Simulation summary

TiSi2 in Cmcm, dissolved Cr, rich limits set by the pure elements or spontaneous vacancies, ignoring other compounds / PBEsol on r2SCAN geometries (remark: not checked against measurements) / equilibrium activation energy of diffusion as an interstitial, from its most stable site (Ti-rich) 4.85 eV / equilibrium activation energy of diffusion as an interstitial, from its most stable site (Si-rich) 5.31 eV
NbSi2 in P6222, Al solute, element-rich limits at μi = μi(pure element) or where a vacancy formation energy reaches zero, other compounds neglected / optB86b-vdW on r2SCAN geometries (remark: not checked against measurements) / equilibrium activation energy of diffusion as an interstitial, from its most stable site (Nb-rich) 4.59 eV / equilibrium activation energy of diffusion as an interstitial, from its most stable site (Si-rich) 3.79 eV
HfB2 in P6/mmm, V solute, element-rich limits at μi = μi(pure element) or where a vacancy formation energy reaches zero, other compounds neglected / PBEsol on r2SCAN geometries (remark: not checked against measurements; may not be converged with the cell's size; this route is in doubt) / equilibrium activation energy of diffusion as an interstitial, from its most stable site (Hf-rich) 10.44 eV / equilibrium activation energy of diffusion as an interstitial, from its most stable site (B-rich) 13.68 eV
V2N in P-31m, dissolved Cd, rich limits set by the pure elements or spontaneous vacancies, ignoring other compounds / DFT (r2SCAN) (remark: not checked against measurements) / equilibrium activation energy of diffusion as an interstitial, from its most stable site (V-rich) 5.10 eV / equilibrium activation energy of diffusion as an interstitial, from its most stable site (N-rich) 6.74 eV
RuSi in Pm-3m, dissolved Zn, rich limits set by the pure elements or spontaneous vacancies, ignoring other compounds / optB86b-vdW on r2SCAN geometries (remark: not checked against measurements) / equilibrium activation energy of diffusion as an interstitial, from its most stable site (Ru-rich) 7.28 eV / equilibrium activation energy of diffusion as an interstitial, from its most stable site (Si-rich) 6.68 eV
Ta4N5 in I4/m, Hf solute, element-rich limits at μi = μi(pure element) or where a vacancy formation energy reaches zero, other compounds neglected / PBEsol on r2SCAN geometries (remark: not checked against measurements) / equilibrium activation energy of diffusion as an interstitial, from its most stable site (Ta-rich) 6.01 eV / equilibrium activation energy of diffusion as an interstitial, from its most stable site (N-rich) 8.84 eV
W2C in P-31m, Zn solute, element-rich limits at μi = μi(pure element) or where a vacancy formation energy reaches zero, other compounds neglected / PBEsol on r2SCAN geometries (remark: not checked against measurements) / equilibrium activation energy of diffusion as an interstitial, from its most stable site (W-rich) 4.45 eV / equilibrium activation energy of diffusion as an interstitial, from its most stable site (C-rich) 4.56 eV
NiSi2 in Fm-3m, dissolved Sb, rich limits set by the pure elements or spontaneous vacancies, ignoring other compounds / DFT (r2SCAN) (remark: not checked against measurements) / equilibrium activation energy of diffusion as an interstitial, from its most stable site (Ni-rich) 6.22 eV / equilibrium activation energy of diffusion as an interstitial, from its most stable site (Si-rich) 6.05 eV
NbN in P-6m2, Ni solute, element-rich limits at μi = μi(pure element) or where a vacancy formation energy reaches zero, other compounds neglected / PBEsol on r2SCAN geometries (remark: not checked against measurements) / equilibrium activation energy of diffusion as an interstitial, from its most stable site (Nb-rich) 6.19 eV / equilibrium activation energy of diffusion as an interstitial, from its most stable site (N-rich) 8.85 eV
HfC in Fm-3m, dissolved Cd, rich limits set by the pure elements or spontaneous vacancies, ignoring other compounds / optB86b-vdW on r2SCAN geometries (remark: not checked against measurements) / equilibrium activation energy of diffusion as an interstitial, from its most stable site (Hf-rich) 7.66 eV / equilibrium activation energy of diffusion as an interstitial, from its most stable site (C-rich) 6.99 eV
Ti2N in P42/mnm, Nb solute, element-rich limits at μi = μi(pure element) or where a vacancy formation energy reaches zero, other compounds neglected / RPBE on r2SCAN geometries (remark: not checked against measurements) / equilibrium activation energy of diffusion as an interstitial, from its most stable site (Ti-rich) 5.89 eV / equilibrium activation energy of diffusion as an interstitial, from its most stable site (N-rich) 7.67 eV
MoSi2 in I4/mmm, Mg solute, element-rich limits at μi = μi(pure element) or where a vacancy formation energy reaches zero, other compounds neglected / DFT (r2SCAN) (remark: not checked against measurements; may not be converged with the cell's size; this route is in doubt) / equilibrium activation energy of diffusion as an interstitial, from its most stable site (Mo-rich) 7.21 eV / equilibrium activation energy of diffusion as an interstitial, from its most stable site (Si-rich) 6.50 eV